First-principles data

Compound; Space group; Case; Method; Remark; Result; expt.
HfZrO4; P-4m2; V_Zr[0], 48 atoms per supercell, pure elements as reference; DFT (r2SCAN); -; formation enthalpy 16.91 eV; -
TiVC2; R-3m; (10-10) surface, 5.2 Å film; MACE-MPA-0 (machine-learned potential); -; γ_surf 3.49 J/m^2; -
Nb2Sn2S5ClSe2; P3m1; intermediate pair configuration; PET-MAD-S 1.6 (machine-learned potential); doubtful: it includes the strain energy of another functional's geometry; pair interaction energy E_int (negative values indicate attraction) 1.253 eV; -
(11-20) h-MgO surface; P63/mmc; t_film = 5.2 Å; PBE+D4; -; valence band maximum below the vacuum level 5.14 eV; MgO (Fm-3m): ionisation energy = 6.7 eV (MIES)